Computed values

| Compound | Space group | System | Functional | Remark | Result |
|---|---|---|---|---|---|
| amorphous In-Ga-Zn oxide (In:Ga:Zn = 1:3:6) | - | Zn atom (bonded to 5 O at 1.92 to 2.47 Å), defect-free, quenched sample 4 | DFT (r2SCAN) | such values missed their lab check; a learned potential made the glass | C_Q (e²qQ/h) of ⁶⁷Zn -19.3 MHz; quadrupolar asymmetry parameter η$_{Q}$ 0.83 |
| N dopant on the O sublattice at the (100)-plane 180° domain wall in tetragonal PbTiO$_{3}$ | - | epitaxially strained to SrTiO$_{3}$ (a and b fixed), charge state q = -1, defect at fractional coordinates (0.5, 0.5, 0) of the non-polar parent cell, one defect per 65 Å² of wall | r2SCAN+rVV10 | - | smallest N bond length, most stable domain-wall configuration 1.81 Å; q$_{Bader}$(N) at the most stable domain-wall site -1.48 e; distance from N to its nearest bonded neighbour in the preferred domain 1.78 Å; Bader charge of N in its preferred domain -1.46 e |
| polar dissociation of an isolated NH$_{2}$I molecule to NHI⁺ and H⁻ by electron impact | - | - | r2SCAN-D4//ωB97X-D3(BJ) | not checked against measurements; a ground state's spin is unsure | thermochemical threshold at 0 K 12.60 eV |
| lanthanum and silicon co-doped monoclinic ZrO$_{2}$ (P21/c) on 6.25% and 3.12% of cation sites respectively, with 1.56% of O sites vacant for charge compensation | - | fully relaxed, single Zr$_{29}$La$_{2}$SiO$_{63}$ SQS | r2SCAN+rVV10 | the monoclinic phase is strongly distorted | mean La charge state from Bader partitioning, positive for electron loss 2.15 e; mean Zr charge state from Bader partitioning, positive for electron loss 2.68 e; mean Si charge state from Bader partitioning, positive for electron loss 3.31 e; mean O charge state from Bader partitioning, positive for electron loss -1.35 e |
| the gas-phase dissociative ionization e⁻ + Si(CH2tBu)(OMe)3 → Si(OMe)3⁺ + CH2tBu + 2 e⁻ | - | - | B2GP-PLYP-D3(BJ)//ωB97X-D3(BJ) | not checked against measurements | thermochemical threshold at 0 K 9.93 eV |
| polar orthorhombic (Pca21) HfO2 with Sn on 6.25% of the cation sites | - | (111) film at -2% biaxial strain, one quasi-random Hf30Sn2O64 cell | DFT (LDA) | not checked against measurements | mean strain-clamped static permittivity, electronic plus ionic 19.9; low-frequency dielectric constant along the growth direction at constant strain 21.1; direction-averaged optical permittivity 5.17; static dielectric constant for E ∥ a (long axis), clamped cell 17.9; static dielectric tensor component ε$_{22}$ at constant strain 21.5; polar-axis (c) static dielectric constant, strain-clamped 20.3 |
| gas-phase dissociation GeH(OMe)⁻ → GeH + OCH3⁻ | - | - | ωB97M-V//ωB97X-D3(BJ) | not checked against measurements | dissociation energy D_0 2.83 eV |
| Cu(110) with one top-layer Cu atom replaced by Mn | - | - | RPBE on rescaled rev-vdW-DF2 geometries | the same calculation in rev-vdW-DF2 missed its lab check on pure metals | substitutional formation energy referenced to a free Mn atom and solid Cu -2.88 eV; segregation energy ΔE$_{seg}$ referenced to a like site 3.7 Å beneath the surface (negative values favour this site) 0.02 eV |
| reactant complex of the gas-phase insertion MoH2Cp2 + SiH2 → MoH(SiH3)Cp2 | - | singlet state | ωB97X-D3(BJ) | - | scissile Mo–H bond distance 1.75 Å; Mayer bond order (MBO) of the Mo–H bond cleaved during the reaction 0.57; d(Mo–Si) for the bond formed by the reaction 2.99 Å; Mayer bond order for the molybdenum–silicon bond established in the course of the reaction 0.43; d(Si–H) for the bond formed by the reaction 1.78 Å; Mayer bond order for the silicon–hydrogen bond established in the course of the reaction 0.34 |
| slab of AlN(0001) passivated with NH$_{2}$ on ¾ of its uppermost Al atoms and NH$_{3}$ on the remaining ¼, after one-for-one replacement of NH$_{2}$ by Br to a coverage of 1.0 Br/nm² | - | 1.00 nm^2 surface supercell | HSE06//r2SCAN+rVV10 | the polar slab has an unscreened field | vacuum-level shift ΔE$_{vac}$ from the unmodified surface, with the slab-interior potential as reference 0.61 eV |
| Ti(cyclo[CCHCHCHCH])(N(CH3)2)3 adsorbed on Si-terminated TiSi(210) (axes b < c < a) | - | - | optB88-vdW//rev-vdW-DF2 | the same calculation in rev-vdW-DF2 missed its lab check | reaction energy to form it from solid titanium and gaseous CH$_{4}$, NH$_{3}$ and H$_{2}$ 6.94 eV |
| TaAs | I4$_{1}$md | isolated [100] wire in vacuum, 0.62 nm in diameter,, wire stoichiometry Ta$_{3}$As$_{3}$, 6 atoms in the 1D unit cell | DFT (r2SCAN) | this method missed its lab check on elements' work functions | Φ 4.21 eV |
| α-quartz SiO2 | P3221 | F on O's site next to interstitial H, in its lowest form at each charge | DD-r2SCAN | the pair may not be bound; not checked against measurements | relaxation volume in charge state +2 with the Fermi level at the valence band maximum -8.0 Å³; relaxation volume at charge +2, Fermi level at the bottom of the conduction band 33.4 Å³; dΔE_f/dε for (001) in-plane biaxial strain (positive in tension), q = +2, ε$_{F}$ = 0 at the VBM 33 meV/%; lowest slope of formation energy vs. tensile strain among defect orientations, uniaxial stress along [100], charge +2, Fermi level at the valence band maximum -12 meV/%; formation energy change per unit tensile strain under [100] uniaxial stress, highest value over orientations, q = +2, E$_{F}$ at the valence band maximum 56 meV/% |
| clean Ru(0001) surface | - | reaction [C2H3O2]* + AlMe3 → Me* + [C2H3O2]AlMe2* (AlMe3 = trimethylaluminium) at a full inhibitor layer of acetic acid (bound by AcOH → C2H3O2* + ½ H2; 7.6 per nm²), less one molecule per cell,, simulation cell cross-section 1.57 nm² | r2SCAN+rVV10 | not checked against measurements | adsorbed-product state energy with respect to the isolated reactants -1.97 eV |
| gas-phase silylation Co(acac)2 + SiH4 → Co(SiH3)(acac) + Hacac | - | Hacac: acetylacetone (enol), acac: acetylacetonate | ωB97X-D3(BJ) | - | r_Co–Si (new bond in product 1) 2.39 Å; Co–Si Mayer bond order in the first product (new bond) 0.97; q$_{Hirshfeld}$(Co) in product 1 0.36 e; length of the newly formed H–O bond in the second product 1.01 Å; H-O Mayer BO (bond formed, product 2) 0.86 |
| gas-phase reaction InMe2(nBu) → InMe2 + nBu | - | - | PBE0-D3(BJ) | not checked against measurements | bond-breaking enthalpy at 298 K 237.5 kJ mol⁻¹; reaction entropy at 298 K and 1 bar 183 J/(mol K) |
| rutile-structured TiO$_{2}$ with 2 aluminum substituted for titanium and 1 missing oxygen atom per 16 formula units | - | lowest-energy configuration found, (110) film under +2% biaxial strain, space group Cm, ideal rutile axes with a ≤ b, single domain at 0 K and constant strain | DFT (LDA) | the same calculation in r2SCAN+rVV10 missed its lab check; the rutile cell can't hold a distortion that may lower it; for one orientation of the dopants; the cell is polar, so this may be a frozen ferroelectric's response; r2SCAN+rVV10 missed a lab check of how strain shifts anatase's soft mode; undoped rutile TiO2 comes out much too soft | induced out-of-plane polarisation at a field of 1 MV/cm, in the softer sense 4.17 μC/cm2; energy-storage density W at 1 MV/cm normal to the film in the softer sense 2.07 J/cm³ |
| clean Mo(110) surface | - | reaction NMe3 → C3H8N* + H* (by C-H scission; NMe3 = trimethylamine), simulation cell cross-section 1.12 nm² | optB88-vdW//r2SCAN+rVV10 | not checked against measurements | adsorbed-product state energy with respect to the isolated reactants -1.83 eV |
| rutile GeO$_{2}$ | - | point defect Ti$_{\mathrm{Ge}}$, net spin moment: 0 μB for charge 0, 1 μB for charge -1 | HISS | such values missed their lab check | photoluminescence linewidth at 0 K for recombination of a valence-band hole with the defect in charge state -1 0.64 eV |
| bare RuAl(110) surface | - | Cl atom (in Cl4Ta; bonded to Ta, and to Ru of the surface) of reacted TaCl5 (split into Cl4Ta (on Al and Ru) and Cl (on Al and Ru)), adsorption density 1.00 nm⁻² | RPBE ΔSCF on r2SCAN+rVV10 geometries | its lab check passed, but had no case like this; other products may be lower | chlorine 2p3/2 electron binding energy below the Fermi level after calibration against a single experimental peak 198.85 eV |
| Al(NMe2)3 adsorbed on bare Si(100), with buckled dimers (p(2×2)) | - | molecularly adsorbed at 0.85 per nm² | r2SCAN+rVV10 | this method missed its lab check; counts from the monomer, though the vapour can be largely dimers | adsorption energy, negative when adsorption is favourable -3.94 eV |
| reaction CN* → C* + N* on Si-terminated CoSi2(111) precovered with 16.1 Si per nm² | - | cell cross-section 1.12 nm^2 | harmonic transition-state theory on optB88-vdW//rev-vdW-DF2 | the same calculation in rev-vdW-DF2 missed its lab check on clean surfaces' barriers; the saddle has no imaginary mode on a rigid slab; the surface itself rearranges | lg(k$_{fwd}$/s⁻¹) at 200 °C -7.7; lg(k$_{fwd}$/s⁻¹) at 300 °C -4.4; lg(k$_{fwd}$/s⁻¹) at 400 °C -2.1 |
| monoclinic ZrO$_{2}$ | P2$_{1}$/c | point defect As$_{\mathrm{Zr}}$, q = +1 | DFT (r2SCAN) | such values missed their lab check, which had only other elements | initial-state Zr 3d core-level binding energy shift relative to the pristine crystal for an atom 3.9 Å from the defect center 0.47 eV |
| gaseous ZnMeEt | - | name: ethyl(methyl)zinc | B2GP-PLYP-D3(BJ)//ωB97X-D3(BJ) | not checked against measurements | AIE 8.40 eV |
| individual Ni atom on free-standing graphene with a pore-6 defect (six atoms of one ring removed), its 6 edge atoms each decorated with a single F | - | - | RPBE on r2SCAN+rVV10 geometries | the same calculation in r2SCAN+rVV10 missed its lab check | transition-state energy for penetration relative to the free atom 0.14 eV; transition-state energy for passing through the sheet, relative to an adatom on the pristine sheet 0.89 eV |
| gas-phase dissociative ionization e⁻ + AlMe2(iBu) → AlMe2⁺ + iBu + 2 e⁻ | - | - | B2GP-PLYP-D3(BJ)//ωB97X-D3(BJ) | not checked against measurements | thermochemical threshold at 0 K 9.40 eV |
| amorphous In-Ga-O with In:Ga = 1:1 | - | Ga atom (bonded to 4 O; 3.28 Å from the defect) at interstitial H (charge -1; as H on metal; nearest metals Ga at 1.6 Å, In at 1.8 Å, Ga at 3.3 Å, In at 3.3 Å and In at 3.5 Å) | HSE06 on r2SCAN geometries | such values missed their lab check; a learned potential made the glass; usually not the lowest form at this charge; includes a lasting rearrangement of the glass | nuclear quadrupole coupling constant C_Q of ⁷¹Ga -13.1 MHz |
| low-density amorphous InGaZnO$_{4}$ (5.53 g/cm³) | - | O atom (bonded to 3 In and 1 Ga at 1.87 to 2.42 Å), defect-free, melt-quenched sample 2 | LAK on r2SCAN geometries | such values missed their lab check; a learned potential made the glass | C_Q(¹⁷O) 2.63 MHz |
| β-Si$_{3}$N$_{4}$ | P6$_{3}$/m | point defect V$_{\mathrm{N}}$, charge +1, on the N site with 3 Si at 1.73 Å, atom: Si with 3 N at 1.72 Å, 1.7 Å from the defect | PBEsol ΔSCF on r2SCAN geometries | such values missed their lab check; the frozen core may make Si's shifts 10 to 20% too large | E$_{B}$(Si 2p) − E$_{B}$(Si 2p, perfect crystal) 0.51 eV |
| otherwise H-saturated Ge(001)(2×1) | - | reaction H2Se(g) → SeH* + H* (dissociative adsorption) at the two atoms of one dimer (bare Ge and bare Ge), periodic surface cell, 2.56 nm² | HSE06-D3(BJ)//r2SCAN+rVV10 | not checked against measurements | adsorption energy of the reactant before it reacts (negative values mean binding) -0.82 eV; reaction energy with the separated reactants as the zero of energy, to the product -2.15 eV |
| Pt$_{3}$Sb | I4/mmm | r²SCAN geometry | r2SCAN + spin-orbit coupling + Boltzmann transport with a constant mean free path | the same calculation in r2SCAN missed its lab check; so anisotropic that a polycrystal's value can lie far from the mean | 295 K ordinary Hall coeff. (low field, B along a, − for electrons, + for holes) 7.06 ×10⁻¹⁰ m³/C; low-field ordinary Hall coeff. (295 K, B ∥ c, n-type negative) 8.30 ×10⁻¹⁰ m³/C; ordinary Hall effect (OHE) coefficient averaged over orientations at 295 K (weak field, negative for electrons) 7.47 ×10⁻¹⁰ m³/C |
| the gas-phase reaction V(NH2)4 → V(NH2)3 + NH2 | - | - | a collision-limit estimate on CCSD(T)//PBE0-D3(BJ) | not checked against measurements; a large T1 diagnostic | maximum possible log10 k∞ at 200 °C, k∞ in s⁻¹ -17.1; maximum possible log10 k∞ at 300 °C, k∞ in s⁻¹ -10.8; maximum possible log10 k∞ at 400 °C, k∞ in s⁻¹ -6.3 |